DFT results

r2SCAN+rVV10 predicts that Sc4PI5 (C2/m, no. 12) has an absorption of a small sphere in water (400 to 700 nm) of 14 μm²/μm³ and an absorption of a small sphere in water (700 to 1350 nm) of 9.6 μm²/μm³. r2SCAN+rVV10 gives CaScBi (I4/mmm) an absorption of a small sphere in water (400 to 700 nm) of 9.0 μm²/μm³ and an absorption of a small sphere in water (700 to 1350 nm) of 6.3 μm²/μm³. r2SCAN gives the Sc-Cu-Zn-Al compound Sc4CuZn2Al (R-3m, no. 166) an absorption of a small sphere in water (400 to 700 nm) of 17 μm²/μm³ and an absorption of a small sphere in water (700 to 1350 nm) of 7.1 μm²/μm³. r2SCAN predicts that the Sr-Cu compound Sr3Cu11 (Immm, no. 71) has an absorption of a small sphere in water (400 to 700 nm) of 26 μm²/μm³ and an absorption of a small sphere in water (700 to 1350 nm) of 5.1 μm²/μm³. r2SCAN gives Rh4GaGe3 (R3) an absorption of a small sphere in water (400 to 700 nm) of 11 μm²/μm³ and an absorption of a small sphere in water (700 to 1350 nm) of 4.8 μm²/μm³. r2SCAN+rVV10 gives barium silver selenide (BaAgSe2) (P4/mmm, no. 123) an absorption of a small sphere in water (400 to 700 nm) of 24 μm²/μm³ and an absorption of a small sphere in water (700 to 1350 nm) of 9.9 μm²/μm³. r2SCAN predicts that the Ti-Ta-Mo compound Ti2TaMo (Immm, no. 71) has an absorption of a small sphere in water (400 to 700 nm) of 13 μm²/μm³ and an absorption of a small sphere in water (700 to 1350 nm) of 4.2 μm²/μm³. r2SCAN predicts that nickel aluminum germanide (Ni6AlGe) (P4/mmm, no. 123) has an absorption of a small sphere in water (400 to 700 nm) of 17 μm²/μm³ and an absorption of a small sphere in water (700 to 1350 nm) of 2.6 μm²/μm³. r2SCAN predicts that ordered W0.5Mo0.5C (Imm2, no. 44) has an absorption of a small sphere in water (400 to 700 nm) of 7.4 μm²/μm³ and an absorption of a small sphere in water (700 to 1350 nm) of 2.6 μm²/μm³. r2SCAN gives the Zr-Mo-Al compound ZrMoAl (Amm2, no. 38) an absorption of a small sphere in water (400 to 700 nm) of 13 μm²/μm³ and an absorption of a small sphere in water (700 to 1350 nm) of 4.0 μm²/μm³. r2SCAN+rVV10 gives Dy4BIBr4 (C2/m, no. 12) an absorption of a small sphere in water (400 to 700 nm) of 12 μm²/μm³ and an absorption of a small sphere in water (700 to 1350 nm) of 9.2 μm²/μm³. r2SCAN predicts that barium silver germanide (Ba2AgGe) (P21/m, no. 11) has an absorption of a small sphere in water (400 to 700 nm) of 22 μm²/μm³ and an absorption of a small sphere in water (700 to 1350 nm) of 7.1 μm²/μm³. r2SCAN gives iron germanide (Fe5Ge) (Cmmm, no. 65) an absorption of a small sphere in water (400 to 700 nm) of 16 μm²/μm³ and an absorption of a small sphere in water (700 to 1350 nm) of 5.2 μm²/μm³. r2SCAN gives Pd5CuAl6 (Cmmm) an absorption of a small sphere in water (400 to 700 nm) of 28 μm²/μm³ and an absorption of a small sphere in water (700 to 1350 nm) of 2.1 μm²/μm³. r2SCAN predicts that the Fe-Co compound Fe2Co (P-3m1, no. 164) has an absorption of a small sphere in water (400 to 700 nm) of 14 μm²/μm³ and an absorption of a small sphere in water (700 to 1350 nm) of 5.6 μm²/μm³. r2SCAN predicts that Sr3Au2Al7 (R-3m) has an absorption of a small sphere in water (400 to 700 nm) of 18 μm²/μm³ and an absorption of a small sphere in water (700 to 1350 nm) of 5.0 μm²/μm³. r2SCAN predicts that La3InGe2 (Immm) has an absorption of a small sphere in water (400 to 700 nm) of 15 μm²/μm³ and an absorption of a small sphere in water (700 to 1350 nm) of 5.0 μm²/μm³. r2SCAN predicts that hafnium tantalum copper germanide (HfTaCu2Ge4) (P4mm, no. 99) has an absorption of a small sphere in water (400 to 700 nm) of 11 μm²/μm³ and an absorption of a small sphere in water (700 to 1350 nm) of 3.2 μm²/μm³. r2SCAN predicts that copper gold antimonide (CuAuSb2) (Amm2, no. 38) has an absorption of a small sphere in water (400 to 700 nm) of 18 μm²/μm³ and an absorption of a small sphere in water (700 to 1350 nm) of 4.7 μm²/μm³. r2SCAN predicts that the La-Pd-Au-Ga compound LaPdAuGa2 (P4/nmm, no. 129) has an absorption of a small sphere in water (400 to 700 nm) of 24 μm²/μm³ and an absorption of a small sphere in water (700 to 1350 nm) of 5.0 μm²/μm³. r2SCAN gives magnesium palladium zinc boride (Mg2Pd5ZnB2) (P4/mbm, no. 127) an absorption of a small sphere in water (400 to 700 nm) of 27 μm²/μm³ and an absorption of a small sphere in water (700 to 1350 nm) of 4.2 μm²/μm³. r2SCAN gives V4Ga2CN (P-3m1, no. 164) an absorption of a small sphere in water (400 to 700 nm) of 11 μm²/μm³ and an absorption of a small sphere in water (700 to 1350 nm) of 6.2 μm²/μm³. r2SCAN predicts that Sc6CP2Se3 (C2/m, no. 12) has an absorption of a small sphere in water (400 to 700 nm) of 9.8 μm²/μm³ and an absorption of a small sphere in water (700 to 1350 nm) of 11 μm²/μm³. r2SCAN predicts that yttrium nickel arsenide (Y3Ni7As4) (C2/m, no. 12) has an absorption of a small sphere in water (400 to 700 nm) of 15 μm²/μm³ and an absorption of a small sphere in water (700 to 1350 nm) of 6.6 μm²/μm³. r2SCAN predicts that scandium palladium antimonide (ScPd4Sb) (C2/m, no. 12) has an absorption of a small sphere in water (400 to 700 nm) of 15 μm²/μm³ and an absorption of a small sphere in water (700 to 1350 nm) of 6.9 μm²/μm³. r2SCAN predicts that magnesium palladium arsenide (MgPd2As) (Pnma, no. 62) has an absorption of a small sphere in water (400 to 700 nm) of 17 μm²/μm³ and an absorption of a small sphere in water (700 to 1350 nm) of 7.2 μm²/μm³. r2SCAN gives the Sc-Ag-Ga compound ScAg2Ga (P63/mmc, no. 194) an absorption of a small sphere in water (400 to 700 nm) of 16 μm²/μm³ and an absorption of a small sphere in water (700 to 1350 nm) of 7.7 μm²/μm³. r2SCAN gives titanium tungsten silicide (TiW4Si10) (I4/mmm, no. 139) an absorption of a small sphere in water (400 to 700 nm) of 5.8 μm²/μm³ and an absorption of a small sphere in water (700 to 1350 nm) of 4.0 μm²/μm³. r2SCAN predicts that the Y-Cu-Zn compound Y2Cu6Zn (P-3m1, no. 164) has an absorption of a small sphere in water (400 to 700 nm) of 25 μm²/μm³ and an absorption of a small sphere in water (700 to 1350 nm) of 3.4 μm²/μm³. r2SCAN gives YMg5Rh (Cmcm) an absorption of a small sphere in water (400 to 700 nm) of 17 μm²/μm³ and an absorption of a small sphere in water (700 to 1350 nm) of 3.6 μm²/μm³. r2SCAN gives NbMoRhIr (Pmmm) an absorption of a small sphere in water (400 to 700 nm) of 8.0 μm²/μm³ and an absorption of a small sphere in water (700 to 1350 nm) of 4.6 μm²/μm³. r2SCAN gives niobium gold carbide (Nb4AuC2) (Cmcm, no. 63) an absorption of a small sphere in water (400 to 700 nm) of 13 μm²/μm³ and an absorption of a small sphere in water (700 to 1350 nm) of 4.2 μm²/μm³.